| Compound | System | Method | Remark | Result |
|---|---|---|---|---|
| dissociation Al(C2H5)2(acac)* → Al(C2H5)2* + acac* on the Al/Ru-terminated RuAl(110) surface | acac: acetylacetonate | RPBE//rev-vdW-DF2 | - | apparent activation barrier, referenced to the gas-phase reactant 0.77 eV |
| surface reaction SiH3N(C(CH3)(NCH3))(CH3)(ads) → Me-amd(ads) + SiH3(ads) on Ni(111) | Me-amd: N,N'-dimethylacetamidinate | r2SCAN+rVV10//rev-vdW-DF2 | the same calculation in rev-vdW-DF2 missed its lab check; it probably has a faster way to split; only an estimate, as no saddle converged; a reactant or product has no intact minimum | apparent activation barrier, referenced to the gas-phase reactant -0.40 eV |
| elementary step SiH2I2* → SiHI2* + H* on the F-precovered (10.1 per nm²) Si-terminated RhSi(011) surface of MnP type, axes b < a < c | simulation cell of 1.58 nm² in the surface plane | r2SCAN+rVV10//rev-vdW-DF2 | the same calculation in rev-vdW-DF2 missed its lab check on clean surfaces' barriers; the layer has a lower arrangement that the search missed; the barrier may be too high, as the path starts above the reactants' lowest state; the surface itself rearranges; counts from the reactant's rearranged layer; the top may be too high, as its layer is in a higher form than the reactant's; may include a further rebuilding of the surface | apparent activation barrier, referenced to the gas-phase reactant 0.95 eV |
| reaction Ni(CH2CHCH2)(Cp)* → Ni(CH2CHCH)(Cp)* + H* on Si-terminated NiSi2(111) precovered with 5.2 I per nm² | simulation cell of 1.15 nm² in the surface plane | optB88-vdW//rev-vdW-DF2 | the same calculation in rev-vdW-DF2 missed its lab check on clean surfaces' barriers; the barrier may be too high, as the path starts above the reactants' lowest state; the barrier may be too low, as DFT didn't follow the whole path; any barrier to entering the layer is left out | apparent activation barrier, referenced to the gas-phase reactant -0.25 eV |
| reaction Ti(N(CH3)2)2Cl2* → Ti(N(CH3)2)2Cl* + Cl* on Si-terminated C54-TiSi2(111) precovered with 8.8 Cl per nm² | simulation cell of 1.36 nm² in the surface plane | r2SCAN+rVV10//rev-vdW-DF2 | the same calculation in rev-vdW-DF2 missed its lab check on clean surfaces' barriers; the barrier may be too high, as the path starts above the reactants' lowest state; the saddle has no imaginary mode on a rigid slab; the surface itself rearranges; counts from the reactant's rearranged layer; the top may be too high, as its layer is in a higher form than the reactant's; the search may have missed a lower arrangement of the layer; may include a further rebuilding of the surface | apparent activation barrier, referenced to the gas-phase reactant 1.51 eV |
| HCOOH* → HCOO* + H* on Rh(111) at a MeCp precoverage of 1.9 nm⁻² | simulation cell of 1.57 nm² in the surface plane | r2SCAN+rVV10//rev-vdW-DF2 | the same calculation in rev-vdW-DF2 missed its lab check on clean surfaces' barriers; any barrier to entering the layer is left out; the slab's lower magnetic state isn't used | apparent activation barrier, referenced to the gas-phase reactant -0.62 eV |
| reaction Al(C2H5)3* → Al(C2H5)2* + C2H5* on Al-terminated γ-TiAl(110) precovered with 8.8 Cl per nm² | simulation cell of 1.37 nm² in the surface plane | r2SCAN+rVV10//rev-vdW-DF2 | the same calculation in rev-vdW-DF2 missed its lab check on clean surfaces' barriers; the surface itself rearranges; counts from the reactant's rearranged layer; the top may be too high, as its layer is in a higher form than the reactant's; the search may have missed a lower arrangement of the layer; may include a further rebuilding of the surface; the layer is metastable; any barrier to entering the layer is left out; the slab's lower magnetic state isn't used | apparent activation barrier, referenced to the gas-phase reactant -0.28 eV |
| dissociation of adsorbed (CH3)2NNH2 into adsorbed CH3N(CH2)NH2 and H on PF3-precovered Ir(111) (2.9 PF3 per nm²) | simulation cell of 1.03 nm² in the surface plane | r2SCAN+rVV10//rev-vdW-DF2 | the same calculation in rev-vdW-DF2 missed its lab check on clean surfaces' barriers; any barrier to entering the layer is left out | apparent activation barrier, referenced to the gas-phase reactant -1.36 eV |
| (CH3)2NNH2* dissociating to N(CH3)2* + NH2* on Mo(110) carrying 1.7 preadsorbed ethylbenzene per square nanometre | 1.75 nm² cell, PhEt: ethylbenzene | r2SCAN+rVV10//rev-vdW-DF2 | the same calculation in rev-vdW-DF2 missed its lab check on clean surfaces' barriers; the search may have missed a lower arrangement of the layer; any barrier to entering the layer is left out | apparent activation barrier, referenced to the gas-phase reactant -0.92 eV |
| reaction Ru(C6H6)(chd)* → Ru(chd)* + C6H6* on Ru(10-15) precovered with 5.9 CO per nm² | 1.69 nm² cell, chd: 1,3-cyclohexadiene | r2SCAN+rVV10//rev-vdW-DF2 | the same calculation in rev-vdW-DF2 missed its lab check on clean surfaces' barriers; the barrier may be too high, as the path starts above the reactants' lowest state; any barrier to entering the layer is left out | apparent activation barrier, referenced to the gas-phase reactant -3.94 eV |
| dissociation of adsorbed SiH2Cl2 into adsorbed SiH2Cl and Cl on the I-covered, Si-terminated Mo3Si(110) surface (5.9 I nm⁻²) | simulation cell of 1.35 nm² in the surface plane | RPBE//rev-vdW-DF2 | the saddle has no imaginary mode on a rigid slab; the layer rearranges into a higher form than its reference, and a lower one may exist; any barrier to entering the layer is left out; DFT didn't follow the whole path | apparent activation barrier, referenced to the gas-phase reactant 3.10 eV |
| the reaction Si2H6* → 2 SiH3* on Si-terminated NbSi2(10-12) precovered with 7.8 CH3O per nm² | 1.53 nm² cell | r2SCAN+rVV10//rev-vdW-DF2 | the same calculation in rev-vdW-DF2 missed its lab check on clean surfaces' barriers; the surface itself rearranges; the barrier may be too low, as DFT didn't follow the whole path | apparent activation barrier, referenced to the gas-phase reactant 2.74 eV |
| WOCl4* → WOCl3* + Cl* on I-precovered, Si-terminated tetragonal WSi2(112) (5.6 I/nm²) | simulation cell of 1.24 nm² in the surface plane | r2SCAN+rVV10//rev-vdW-DF2 | the same calculation in rev-vdW-DF2 missed its lab check on clean surfaces' barriers; the layer has a lower arrangement that the search missed; the barrier may be too high, as the path starts above the reactants' lowest state; the saddle has no imaginary mode on a rigid slab; the surface itself rearranges; the layer rearranges into a higher form than its reference, and a lower one may exist; may include a further rebuilding of the surface; any barrier to entering the layer is left out | apparent activation barrier, referenced to the gas-phase reactant -0.28 eV |
| reaction Cu(P(CH3)3)(acac)* → Cu(acac)* + P(CH3)3* on Al-terminated θ-CuAl2(001) precovered with 5.5 C2H5 per nm² | 1.83 nm² cell, acac: acetylacetonate | RPBE//rev-vdW-DF2 | the surface itself rearranges; the layer rearranges into a higher form than its reference, and a lower one may exist; a lower path, on which other bonds change too, may exist; any barrier to entering the layer is left out | apparent activation barrier, referenced to the gas-phase reactant 3.57 eV |
| reaction AlH3(N(CH3)3)* → AlH2(N(CH3)3)* + H* on Al/Ir-terminated IrAl(110) precovered with 2.9 CH2CHCH2 per nm² | simulation cell of 1.02 nm² in the surface plane | rev-vdW-DF2 | this method missed its lab check on clean surfaces' barriers; only an estimate, as no saddle converged | apparent activation barrier, referenced to the gas-phase reactant -2.48 eV; transition-state destabilisation relative to the clean surface, both energies referenced to the gas (positive = less stable) 1.02 eV |
| reaction AlH3(N(CH3)3)* → AlH3* + N(CH3)3* on Al/Sc-terminated Al3Sc(111) precovered with 6.9 Cl per nm² | simulation cell of 1.16 nm² in the surface plane | RPBE//rev-vdW-DF2 | only an estimate, as no saddle converged | apparent activation barrier, referenced to the gas-phase reactant 0.41 eV; transition-state destabilisation relative to the clean surface, both energies referenced to the gas (positive = less stable) 0.58 eV |
| decomposition of Co(CH2CHCH2)(CO)3* to Co(CH2CHCH2)(CO)2* + CO* on Cl-covered Co/Si-terminated CoSi(100) at 6.4 Cl/nm² | simulation cell of 1.56 nm² in the surface plane | r2SCAN+rVV10//rev-vdW-DF2 | the same calculation in rev-vdW-DF2 missed its lab check on clean surfaces' barriers; the barrier may be too high, as the path starts above the reactants' lowest state; the saddle has no imaginary mode on a rigid slab; the surface itself rearranges; the energy of spin polarization is rev-vdW-DF2's; the layer rearranges into a higher form than its reference, and a lower one may exist; the slab's lower magnetic state isn't used | apparent activation barrier, referenced to the gas-phase reactant 0.22 eV |
| the reaction H2O* → OH* + H* on Si-terminated PtSi(011) (axes b < a < c) precovered with 7.6 O per nm² | 1.58 nm² cell | rev-vdW-DF2 | this method missed its lab check on clean surfaces' barriers; the layer has a lower arrangement that the search missed; the surface itself rearranges; counts from the reactant's rearranged layer; may include a further rebuilding of the surface; any barrier to entering the layer is left out | apparent activation barrier, referenced to the gas-phase reactant -0.33 eV |
| HCl* → Cl* + H* on Si-terminated CoSi2(111) with 5.4 N/nm² precoverage | simulation cell of 1.12 nm² in the surface plane | RPBE//rev-vdW-DF2 | the surface itself rearranges; counts from the reactant's rearranged layer; may include a further rebuilding of the surface; the layer is metastable | apparent activation barrier, referenced to the gas-phase reactant 0.35 eV; transition-state destabilisation relative to the clean surface, both energies referenced to the gas (positive = less stable) -0.01 eV |
| the reaction Si3H8* → SiH3SiH2* + SiH3* on Ni-terminated δ-Ni2Si(100) (axes b < a < c) precovered with 2.9 CH2CHCH2 per nm² | 1.05 nm² cell | r2SCAN+rVV10//rev-vdW-DF2 | the same calculation in rev-vdW-DF2 missed its lab check on clean surfaces' barriers; the layer rearranges into a higher form than its reference, and a lower one may exist | apparent activation barrier, referenced to the gas-phase reactant -1.85 eV |
| reaction AlCl* → Al* + Cl* on Al/Rh-terminated RhAl(110) precovered with 4.9 AlCl per nm² | simulation cell of 1.01 nm² in the surface plane | optB88-vdW//rev-vdW-DF2 | the same calculation in rev-vdW-DF2 missed its lab check on clean surfaces' barriers; the barrier may be too high, as the path starts above the reactants' lowest state; any barrier to entering the layer is left out | apparent activation barrier, referenced to the gas-phase reactant -0.94 eV |
| RuCl2(CO)3(ads) → RuCl(CO)3(ads) + Cl(ads) over I-precovered (4.1 per nm²) Ru/Si-terminated RuSi(110) of the CsCl type | simulation cell of 0.97 nm² in the surface plane | r2SCAN+rVV10//rev-vdW-DF2 | the same calculation in rev-vdW-DF2 missed its lab check on clean surfaces' barriers; any barrier to entering the layer is left out | apparent activation barrier, referenced to the gas-phase reactant -1.07 eV |
| SiCl4* → SiCl3* + Cl* on Ni/Si-terminated NiSi(111) with 1.3 iPr-amd per nm² | 1.54 nm² cell, iPr-amd: N,N'-diisopropylacetamidinate | RPBE//rev-vdW-DF2 | DFT didn't follow the whole path | apparent activation barrier, referenced to the gas-phase reactant 1.70 eV |